Computed values

* TiMoGe (space group Pmmn): PET-OMAD-S (machine-learned potential) K0 166 GPa
* BeZn₃O₄ (space group I4̄2m): r2SCAN+D3(BJ) V/N 10.2 Å3/atom
* ordered AlAs₀.₄P₀.₆ (space group R3m), -0.75% (0001) biaxial strain: DFT (r2SCAN) static εr 9.7
* TiTaSi (space group P4/nmm): DFT-PBEsol min. optical phonon freq. at Γ (imag. as negative) 134.6 cm⁻¹